## rhombohedral PdCoSi4 (R-3m), lattice parameters set to RuPdSi4 values
r²SCAN results
electronic DOS in a window of about ±0.2 eV centered on the Fermi energy: 0.188 states/eV per atom